DFT results

Q: What does EAM (force field) give for Ni₅Pd₂Fe [I4/mmm, tetragonal]?
A: The K0 is 148 GPa.

Q: What does MACE-MPA-0 (machine-learned potential) give for ZrTi2N4 [Cmcm]?
A: The K0 is 254 GPa.

Task: estimate the DFT-PBEsol result for Zr2RuGa3 [P63/mmc].
Answer: K0 154 GPa

Task: estimate the DFT-PBEsol result for HfZr5N5 [C2/m].
Answer: K0 238 GPa

Q: What does DFT-r2SCAN give for PbAl₂La₂Ge₃ [P3m1, trigonal]?
A: The K0 is 61 GPa.

Q: What does DFT-PBEsol give for Hg₂CdS₃ [Imm2, orthorhombic]?
A: The K0 is 61 GPa.

Task: estimate the PET-OMAD-S (machine-learned potential) result for Zn₅MgS₂Se₄ [Cm, monoclinic].
Answer: K0 63 GPa

Q: What does SevenNet-0 (machine-learned potential) give for Ni₂Cu₂Au₅ [Imm2, orthorhombic]?
A: The K0 is 153 GPa.

Task: estimate the DFT-PBEsol result for AuCoHf₂ [P2₁/m, monoclinic].
Answer: K0 158 GPa

Task: estimate the PET-OMAD-S (machine-learned potential) result for Pd₂CaGeSi [I4mm, tetragonal].
Answer: K0 98 GPa

Q: What does DFT-PBEsol give for TaZrScO₆ [P4₂nm, tetragonal]?
A: The K0 is 209 GPa.

Q: What does r²SCAN+D3(BJ) give for AlSeCl [P3m1, trigonal]?
A: The K0 is 25 GPa.

Q: What does MACE-MPA-0 (machine-learned potential) give for GaZnIrFe₂RuTi₂ [I2₁2₁2₁, orthorhombic]?
A: The K0 is 185 GPa.

Measurements on InCuSe2 (chalcopyrite, I-42d) find a bulk modulus of 53.6 GPa.
Task: estimate the rVV10 result for InCuSe₂ [C2, monoclinic].
Answer: K0 30 GPa

Q: What does MACE-MPA-0 (machine-learned potential) give for Ta4IrRhNi16 [P-1]?
A: The K0 is 219 GPa.

Q: What does DFT-PBEsol give for GaCoIrSc [F4̄3m, cubic]?
A: The K0 is 188 GPa.